Zr5RuCo4 (P4/mmm)
functional: r2SCAN+rVV10
density of states N(E) averaged over approximately EF ± 0.2 eV: 0.516 states/eV per atom
spin polarization near the Fermi level: 59.29 %
maximum local spin moment: 1.484 μB